DFT results

crystal  case  theory  remark  energy referenced to the polar Pca21 structure [meV per formula unit]
nonpolar orthorhombic Pbcn polymorph of HfO2 at cation fractions of 6.25% Ba and 12.5% Nb  stress-free, one quasi-random Hf26Nb4Ba2O64 cell  LDA  not checked against measurements  39.2
nonpolar orthorhombic Pbcn polymorph of HfO2 at cation fractions of 6.25% Y and 3.12% W  stress-free, one quasi-random Hf29Y2WO64 cell  PBEsol  not checked against measurements  59.0
tetragonal (P42/nmc) ZrO2 with V on 12.5% of the cation sites and N on 6.25% of the anion sites  stress-free, one quasi-random Zr28V4O60N4 cell  PBEsol  the same calculation in r2SCAN+rVV10 missed its lab check; the polar phase is strongly distorted; a more distorted form of the stress-free polar phase is lower; the tetragonal cell is distorted, and is tetragonal only on average  -14.5
tetragonal polymorph of HfO2 (P42/nmc) with 3.12% of its cation sites taken by Si and 3.12% by Ti  stress-free, one quasi-random Hf30SiTiO64 cell  HSE06 on r2SCAN+rVV10 geometries  the same calculation in r2SCAN+rVV10 missed its lab check; the tetragonal cell is distorted, and is tetragonal only on average  10.6
tetragonal (P42/nmc) Hf0.25Zr0.75O2 with Ba on 3.12% of the cation sites and compensating vacancies on 1.56% of the O sites  stress-free, one quasi-random Zr24Hf7BaO63 cell  r2SCAN  the same calculation in r2SCAN+rVV10 missed its lab check  32.2
monoclinic (P21/c) ZrO2 with Sr on 6.25% of the cation sites and Mo on 6.25% of the cation sites  stress-free, one quasi-random Zr28Sr2Mo2O64 cell  r2SCAN  not checked against measurements  -27.5
m-HfO2 in P21/c with Se replacing anions on 3.12% of anion sites  stress-free, Hf32O62Se2 cell  r2SCAN  not checked against measurements  -70.1
tetragonal (P42/nmc) Hf0.25Zr0.75O2 with La on 6.25% of the cation sites and compensating vacancies on 1.56% of the O sites  stress-free, one quasi-random Zr23Hf7La2O63 cell  PBEsol  the same calculation in r2SCAN+rVV10 missed its lab check  8.8
antipolar o-HfO2 (Pbca) doped with 3.12 cat.% Sc and with H on 1.56% of the anion sites  stress-free, one quasi-random Hf31ScO63H cell  r2SCAN+rVV10  not checked against measurements  -18.2
tetragonal polymorph of ZrO2 (P42/nmc) with 9.38% of its cation sites taken by Y and 9.38% by V  stress-free, one quasi-random Zr26Y3V3O64 cell  HSE06 on r2SCAN+rVV10 geometries  the same calculation in r2SCAN+rVV10 missed its lab check; the polar phase is strongly distorted  -39.3
C-substituted t-phase ZrO2 (space group P42/nmc), 3.12% of anion sites C, 3.12% of O sites vacant for charge compensation  stress-free, Zr32C2O60 cell  HSE06 on r2SCAN+rVV10 geometries  the same calculation in r2SCAN+rVV10 missed its lab check  -2.7
HfO2 + 3.12 at.% Y + 3.12 at.% V (cation basis), orthorhombic Pbca, antipolar  stress-free, one quasi-random Hf30YVO64 cell  PBEsol  not checked against measurements  -13.1
Eu-doped tetragonal (P42/nmc) Hf0.5Zr0.5O2 with Eu on 6.25% of cation sites and compensating vacancies on 1.56% of O sites  stress-free, one quasi-random Hf15Zr15Eu2O63 cell  HSE06 on r2SCAN+rVV10 geometries  the same calculation in r2SCAN+rVV10 missed its lab check  19.8
monoclinic (P21/c) HfO2 with Cr on 12.5% of the cation sites and compensating vacancies on 3.12% of the O sites  stress-free, one quasi-random Hf28Cr4O62 cell  r2SCAN  not checked against measurements  -66.2
antipolar Pbca HfO2:Y (Y on 12.5% of cation sites, compensating O vacancies on 3.12% of O sites), adjacent cation planes normal to b of the polar phase filled with dopant in turn  stress-free, Hf28Y4O62 cell  LDA  not checked against measurements  2.1
tetragonal (P42/nmc) HfO2 with Y on 12.5% of the cation sites and W on 6.25% of the cation sites  stress-free, one quasi-random Hf26Y4W2O64 cell  HSE06 on r2SCAN+rVV10 geometries  the same calculation in r2SCAN+rVV10 missed its lab check; the tetragonal cell is distorted, and is tetragonal only on average  -6.4
tetragonal polymorph of ZrO2 (P42/nmc) with 3.12% of its cation sites taken by Si and 3.12% by Sn  stress-free, one quasi-random Zr30SiSnO64 cell  r2SCAN  the same calculation in r2SCAN+rVV10 missed its lab check  -14.9
antipolar orthorhombic (Pbca) Hf0.75Zr0.25O2 with Si on 3.12% of the cation sites  stress-free, one quasi-random Hf23Zr8SiO64 cell  r2SCAN  not checked against measurements  -1.1
ZrO2 + 3.12 at.% Ba + 6.25 at.% Ta (cation basis), orthorhombic Pbca, antipolar  stress-free, one quasi-random Zr29Ta2BaO64 cell  HSE06 on r2SCAN+rVV10 geometries  not checked against measurements  -7.8
(Ba, Ta) co-doped monoclinic Hf0.5Zr0.5O2 (P21/c) with 3.12% Ba and 6.25% Ta on the cation sites  stress-free, one quasi-random Zr15Hf14Ta2BaO64 cell  PBEsol  not checked against measurements  -48.3
(Ba, Ta) co-doped monoclinic ZrO2 (P21/c) with 6.25% Ba and 12.5% Ta on the cation sites  stress-free, one quasi-random Zr26Ta4Ba2O64 cell  r2SCAN+rVV10  not checked against measurements  -38.6
HfO2 + 3.12 at.% Si + 3.12 at.% Sn (cation basis), orthorhombic Pbca, antipolar  stress-free, one quasi-random Hf30SiSnO64 cell  r2SCAN+rVV10  not checked against measurements  -4.9
Sr-doped m-Hf0.25Zr0.75O2 (P21/c), 3.12 cat% Sr, with 1.56% compensating O vacancies  stress-free, one quasi-random Zr24Hf7SrO63 cell  PBEsol  not checked against measurements  -41.2
(Al, W) co-doped monoclinic Hf0.5Zr0.5O2 (P21/c) with 12.5% Al and 6.25% W on the cation sites  stress-free, one quasi-random Hf13Zr13Al4W2O64 cell  LDA  not checked against measurements  -59.3